HSE run on Si2N2O (disilicon dinitride oxide) [No. 36], Fe_{Si}, charge +1, spin 3/2, about C1 symmetry, nucleus: Si with 1 O at 1.61 Å and 3 N at 1.71 to 1.76 Å, 3.14 Å from the atom with the most spin (remark: the ground state is unsure; the isotropic part lacks core polarization) finished: isotropic ²⁹Si hyperfine coupling a = -9.48 MHz, axial ²⁹Si hyperfine coupling b (A∥ = a + 2b) = -0.78 MHz
ωB97M-V//ωB97X-D3(BJ) run on bimolecular gas-phase addition step CH4 + OsO4 → OsO2(CH3O)(OH) (remark: not checked against measurements) finished: reaction enthalpy at 298 K = -74.2 kJ/mol, Gibbs energy of reaction at 100 °C and 1 bar = -32.4 kJ/mol, Gibbs energy of reaction at 200 °C and 1 bar = -21.0 kJ/mol, Gibbs energy of reaction at 300 °C and 1 bar = -9.7 kJ/mol, Gibbs energy of reaction at 400 °C and 1 bar = 1.4 kJ/mol
harmonic transition-state theory on rev-vdW-DF2 run on CH3CH2CH* → CH3CH2C* + H* step on the Al-terminated γ-TiAl(110) slab (remark: this method missed its lab check on barriers) finished: log10 of the forward rate constant in s⁻¹ (200 °C) = 9.9, log10 of the forward rate constant in s⁻¹ (300 °C) = 10.5, log10 of the forward rate constant in s⁻¹ (400 °C) = 11.0, log10 of the backward rate constant in s⁻¹ (300 °C, per site at unit coverages) = 6.0
scalar-relativistic ωB97M-V run on isolated neutral S–Au diatomic system, lowest potential curve found, separated-atom asymptote set to zero (remark: not checked against measurements) finished: interaction energy (1.3 Å apart) = 31.73 eV, interaction energy (1.4 Å apart) = 18.96 eV, interaction energy (1.5 Å apart) = 10.66 eV, interaction energy (1.6 Å apart) = 5.290 eV, interaction energy (1.8 Å apart) = -0.242 eV, interaction energy (2 Å apart) = -2.172 eV
r²SCAN + Boltzmann transport with a constant mean free path run on CsCl-type ZrRu, crystal structure from r2SCAN (remark: this method missed its lab check) finished: apparent carrier density from the size of the mean Hall coefficient at 295 K = 2.35 ×10²² cm⁻³, Hall mobility at 295 K per nm of mean free path = 1.53 cm²/(V s)
r²SCAN+rVV10 run on one Cl2 molecule on free-standing monolayer h-BN with a ten-atom hole (two fused rings) whose 8 rim atoms each carry one H, the relaxed defect's two sides differ, and one is called the upper, in its physisorption well on the upper side (remark: the molecule can also react with the sheet) finished: Cl-Cl bond length in the molecule = 2.026 Å, largest displacement of an atom of the sheet = 0.24 Å, net spin moment = 0.00 μB
GGA-PBEsol run on Zn-Ge co-doped wurtzite AlN with 25% Zn and 25% Ge on the cation sites, fully relaxed, single Al24Zn12Ge12N48 SQS, single domain (remark: not checked against measurements) finished: piezoelectric constant e33 = 0.98 C/m², piezoelectric constant e31 = -0.48 C/m², piezoelectric constant e15 = -0.33 C/m², piezoelectric constant e31,f of a clamped film = -0.74 C/m²
GGA-PBEsol run on wurtzite GaN with 16.7% B on the cation sublattice, (0001) layer biaxially strained by -3%, one quasi-random Ga40B8N48 structure, one polar domain (remark: not checked against measurements) finished: elastic constant C11 = 447 GPa, elastic constant C12 = 185 GPa, elastic constant C13 = 110 GPa, elastic constant C33 = 444 GPa, elastic constant C44 = 98 GPa
HSE06 on r²SCAN geometries run on a-InGaZnO4 (low density, 5.24 g/cc), Zn atom (bonded to 3 O; to 4 O without the defect; 3.32 Å from the defect) at interstitial H (charge -1; as a hydroxyl; nearest metals Ga at 2.5 Å, Ga at 2.7 Å, In at 2.7 Å, Ga at 3.3 Å and Zn at 3.3 Å) (remark: such values missed their lab check; a learned potential made the glass; metals trap two of the electrons, and in HSE06 such forms are almost never as stable as charge +1; includes a lasting rearrangement of the glass) finished: quadrupole coupling C_Q of ⁶⁷Zn = -20.6 MHz
a collision-limit estimate on ωB97M-V//PBE0-D3(BJ) with Lindemann falloff run on gas-phase reaction Al(N(CH3)2)2(CH3O) → Al(N(CH3)2)(CH3O) + N(CH3)2 (remark: not checked against measurements) finished: log10 of an upper bound on the rate constant in s⁻¹ (300 °C, in 100 Pa of N2) = -15.6
r²SCAN+rVV10 run on one Mo atom on free-standing monolayer 1H-MoS2 with two neighbouring empty S columns, where it lands, in a periodic sheet of 77 atoms finished: highest filled level relative to the vacuum (on the atom's side) = -5.48 eV, lowest empty level relative to the vacuum (on the atom's side) = -4.91 eV
LAK on r²SCAN geometries run on amorphous In-Ga-O with In:Ga = 1:1, Ga atom (bonded to 4 O; 2.94 Å from the defect) at interstitial H (charge -1; as a hydroxyl; nearest metals Ga at 2.4 Å, In at 2.6 Å, In at 2.7 Å, Ga at 2.8 Å and Ga at 2.9 Å) (remark: such values missed their lab check; a learned potential made the glass; the structure isn't a minimum in HSE06; metals trap two of the electrons, and in HSE06 such forms are almost never as stable as charge +1; includes a lasting rearrangement of the glass) finished: quadrupole coupling C_Q of ⁷¹Ga = 16.1 MHz
r²SCAN + Boltzmann transport run on P21/m AuAl(010) with one adsorbed N atom per cell, 160 Å² surface cell, cell with β = 92° (remark: this method missed its lab check on pure metals; includes a change of the whole surface's reconstruction; a wider cell would probably scatter more) finished: diffuseness 1 - p of electron scattering (share of drift momentum lost, 0 if specular) = 0.483, added resistivity times thickness per surface of a thick film (averaged over current directions) = 9.89 μΩ cm nm, added resistivity times thickness per surface of a thick film (current along [100]) = 11.26 μΩ cm nm, added resistivity times thickness per surface of a thick film (current perpendicular to [100]) = 8.57 μΩ cm nm, diffuse-scattering cross-section per defect = 40.1 Å², rise in resistivity times thickness over the clean surface's, scaled to one defect per nm² = 8.20 μΩ cm nm
ωB97M-V//ωB97X-D3(BJ) run on gas-phase ion-pair formation e⁻ + SiF2(NHMe) → SiF(NHMe)⁺ + F⁻ + e⁻ (remark: not checked against measurements) finished: thermochemical threshold energy at 0 K = 10.10 eV
GGA-PBEsol run on Co/Ru(0001) (single adatom) (remark: the same calculation in r2SCAN+rVV10 missed its lab check on barriers) finished: hopping diffusion barrier in the easiest direction = 0.319 eV
LAK on r²SCAN geometries run on a-In–Ga–Zn–O with cation ratio In:Ga:Zn = 2:3:1, In atom (bonded to 6 O; 3.37 Å from the defect) at interstitial H (charge -1; as a hydroxyl; nearest metals Ga at 2.5 Å, Ga at 2.7 Å, In at 2.8 Å, In at 3.0 Å and Ga at 3.2 Å) (remark: such values missed their lab check, which had only other elements; a learned potential made the glass; it may ionize in a larger cell; metals trap two of the electrons, and in HSE06 such forms are almost never as stable as charge +1) finished: quadrupole coupling C_Q of ¹¹⁵In = -227 MHz
optB88-vdW//rev-vdW-DF2 run on AlH2Cl/θ-CuAl2(001) (Al-terminated) (remark: the same calculation in rev-vdW-DF2 missed its lab check) finished: adsorption energy (negative if bound) = -1.73 eV, formation energy (against Al(s), HCl(g) and H2(g)) = -2.13 eV
RPBE-D3(0) on r²SCAN+rVV10 geometries run on one Cl atom on unsupported monolayer graphene containing a six-atom ring vacancy with substitutional N at its 6 edge sites, in the landing configuration finished: net spin moment = 1 μB
ωB97M-V//ωB97X-D3(BJ) run on reaction MoH(CO)4⁺(g) → Mo(CO)4(g) + H⁺(g) (remark: not checked against measurements) finished: dissociation energy at 0 K = 8.13 eV
scalar-relativistic r²SCAN run on an isolated pair of neutral Mn and Te atoms, lowest electronic state found, spin-unrestricted finished: expectation value of S² (0.7 Å apart) = 3.76, expectation value of S² (0.8 Å apart) = 0.76, expectation value of S² (0.9 Å apart) = 0.75, expectation value of S² (1 Å apart) = 3.76, expectation value of S² (1.1 Å apart) = 3.76, expectation value of S² (1.2 Å apart) = 3.77
LDA run on a (001) superlattice of rock-salt MgO and BeO, 4 and 2 cation planes in turn, stress-free (remark: not checked against measurements; the rock-salt cell is probably only metastable) finished: energy relative to 0.667 rock-salt MgO + 0.333 wurtzite BeO = 253.1 meV per formula unit
LAK on r²SCAN geometries run on amorphous In-Zn-O with In:Zn = 1:1, O atom (bonded to 2 In and 2 Zn; 3.42 Å from the defect) at interstitial H (charge +1; as a hydroxyl; nearest metals Zn at 2.2 Å, Zn at 2.4 Å, Zn at 2.5 Å, In at 2.6 Å and In at 2.7 Å) (remark: such values missed their lab check; a learned potential made the glass; includes a lasting rearrangement of the glass) finished: quadrupole coupling C_Q of ¹⁷O = -2.15 MHz
scalar-relativistic MP2 run on isolated neutral He–Kr diatomic system, head-on approach along the lowest potential curve found, at the stated c.m. energy (remark: the same calculation in r2SCAN missed its lab check on noble gases' repulsion below 80 eV) finished: distance of closest approach (at 1 eV) = 1.987 Å, distance of closest approach (at 3 eV) = 1.675 Å, distance of closest approach (at 10 eV) = 1.308 Å, distance of closest approach (at 100 eV) = 0.631 Å, distance of closest approach (at 300 eV) = 0.4199 Å, distance of closest approach (at 1000 eV) = 0.2413 Å
r²SCAN run on ZnO (zinc monoxide), Vac_{Zn}-S_{O} pair, charge state -2 finished: Bader charge of O (mean over 2 atoms 2.6 Å from the defect's centre) = -1.25 e, Bader charge of Zn (mean over 3 atoms 2.7 Å from the defect's centre) = 1.15 e, Bader charge of O (one atom 2.8 Å from the defect's centre) = -1.27 e, Bader charge of Zn (one atom 3.0 Å from the defect's centre) = 1.28 e, Bader charge of Zn (mean over 4 atoms 3.3 Å from the defect's centre) = 1.27 e, Bader charge of Zn (mean over 2 atoms 3.6 Å from the defect's centre) = 1.27 e
r²SCAN on HSE06 geometries run on Si (elemental silicon), F_{i}-Au_{Si} pair, charge +1, spin 1/2, about Cs symmetry, nucleus: Si with 3 Si at 2.34 Å and 1 Au at 2.46 Å, with the most spin finished: net spin on the atom (in its Voronoi cell) = 0.279 electrons
ωB97X-D3(BJ) run on gaseous Ni(MeCp), name: (methylcyclopentadienyl)nickel finished: shortest Ni-C distance (center to ligand) = 2.139 Å, longest Ni-C distance (center to ligand) = 2.160 Å
r²SCAN+rVV10 run on clean beta-phase Si3N4(0001) substrate after H2S adsorption, molecular adsorbate, areal density 0.67 nm⁻² (remark: the surface is metastable, as it has a lower form; at best metastable, as a reacted form is lower in r2SCAN+rVV10) finished: deformation energy of the surface = 0.25 eV, deformation energy of the adsorbate = 0.00 eV, interaction energy of the deformed adsorbate and surface = -1.78 eV, nonlocal dispersion term of the adsorption energy = -0.18 eV, zero-point energy change on adsorption = 0.12 eV, highest harmonic wavenumber of the adsorbate = 2667 cm-1
HSE06 (relaxed in HSE06) run on N dopant at the O site of amorphous Ga-Zn-O with cation ratio Ga:Zn = 1:1, in place of an O atom that had two Ga neighbors at 1.83 and 1.88 Å and one Zn neighbor at 1.99 Å (remark: a learned potential made the glass; not checked against measurements, and a related check on crystals missed; the RPA puts such levels lower in energy; one site in one model) finished: transition level below conduction band (+1/-1) = 1.30 eV
harmonic transition-state theory on r²SCAN+rVV10//rev-vdW-DF2 run on bond scission of adsorbed AlH2F that gives AlHF* and H* on molybdenum (110) (remark: the same calculation in rev-vdW-DF2 missed its lab check on barriers) finished: log10 of the forward rate constant in s⁻¹ (200 °C) = 12.7, log10 of the forward rate constant in s⁻¹ (300 °C) = 12.7, log10 of the forward rate constant in s⁻¹ (400 °C) = 12.7, log10 of the backward rate constant in s⁻¹ (300 °C, per site at unit coverages) = 11.3, log10 of the reaction probability per collision from the gas (300 °C) = 0.0
rev-vdW-DF2//r²SCAN+rVV10 run on pristine bixbyite Y2O3(111) surface, reaction Y* + Htfac(g) → Y(tfac)* + H* (on O) (tfac = trifluoroacetylacetonate) at a top Y atom (originally bonded to 5 O), surface area of 1.94 nm² per cell (remark: not checked against measurements; a state may be metastable) finished: reaction energy of the ligand's uptake = -2.95 eV
ωB97M-V//ωB97X-D3(BJ) run on the gas-phase dissociative ionization e⁻ + Co(CO)2(NO)(NH3) → Co(CO)2(NO) + NH3⁺ + 2 e⁻ (remark: not checked against measurements; spin-contaminated) finished: thermochemical threshold energy at 0 K = 11.03 eV
HSE06 on r²SCAN geometries run on amorphous In-Ga-Zn oxide (In:Ga:Zn = 4:1:1), In atom (with a share of the trapped electrons; neighbours O at 2.15, 2.16, 2.30, 2.37 and 2.48 Å; nearest metal In at 2.82 Å; 2.36 Å from the defect) at interstitial H (charge -1; as a hydroxyl; nearest metals In at 2.4 Å, Zn at 2.5 Å, In at 2.5 Å, In at 2.8 Å and In at 2.9 Å) (remark: such values missed their lab check, which had only other elements; a learned potential made the glass; metals trap two of the electrons, and in HSE06 such forms are almost never as stable as charge +1; includes a lasting rearrangement of the glass) finished: quadrupole coupling C_Q of ¹¹⁵In = -296 MHz, field-gradient asymmetry η = 0.68